compound, symmetry, system, functional, workfunction [eV]
SrRh2Ge2, I4/mmm, (0 0 1) facet, r2SCAN meta-GGA, 1.61